When Ba3Lu4O9 [R3] is calculated with r2SCAN+rVV10, for one domain at 0 K, the magnitude of d_33 along [001] is 1.6 pC/N.
We ran r2SCAN, for one domain at 0 K on zincblende MgSe and found that its magnitude of d_33 along [001] is 0.0 pC/N.
When AlS [R3m] is calculated with r2SCAN, for one domain at 0 K, the magnitude of d_33 along [001] is 0.5 pC/N.
We ran r2SCAN, for one domain at 0 K on NiMnO2(OH) [Cmc21] and found that its magnitude of d_33 along [001] is 2.8 pC/N.